DFT results

Formula; Case; Method; Remark; Result
m-HfO2 (001) slab in vacuum (P21/c, 6 cation layers); surface excess of 2 O per 26 Å² on each side, as peroxo species; one-shot HSE06 on r2SCAN+rVV10 orbitals and geometries; "not checked against measurements; the k-mesh can miss a band edge"; "ionisation energy I (mean of top and bottom faces) 8.57 eV; electron affinity E_vac − E_C (avg. of both sides) 3.68 eV; computed band gap (counting any surface states) 4.89 eV"
a free-standing (001) film of 3 cation layers cut from polar orthorhombic (Pca21) Hf0.5Zr0.5O2; polar axis c, Hf and Zr in alternate planes, 1×2 cell, with 1 × (O²⁻ added on the positive face and O²⁻ taken off on the negative face) per 53 Å² cell, faces named by its polarization as cut; HSE06 on r2SCAN+rVV10 geometries; "not checked against measurements; the film left that phase as it relaxed, and what it became depends on the search; the k-mesh can miss a band edge"; "ionization potential E_vac − E_VBM at the positively polarized surface 8.60 eV; E_vac − E_VBM at the negative polar surface 8.12 eV; electron affinity of the positive polar surface 3.23 eV; electron affinity (EA) on the face with negative polarisation charge 2.75 eV; computed band gap (counting any surface states) 5.37 eV"
m-ZrO2 (001) slab in vacuum (P21/c, 6 cation layers); surface excess of 2 O per 27 Å² on each side, as peroxo species; HSE06 on r2SCAN+rVV10 geometries; "not checked against measurements; the k-mesh can miss a band edge"; "ionisation energy I (mean of top and bottom faces) 8.52 eV; electron affinity E_vac − E_C (avg. of both sides) 4.19 eV; computed band gap (counting any surface states) 4.33 eV"
freestanding rutile-type TiO2 (P42/mnm) nanosheet with (100) faces and a thickness of 6 cation layers; 2×2 lateral supercell (A = 54 Å²), top and bottom surfaces each carrying 1 NH3; r2SCAN+rVV10; "the same calculation in HSE06 missed its lab check; sensitive to the arrangement of H; the k-mesh can miss a band edge"; bulk-referenced ionization potential (average of the two surfaces) 6.47 eV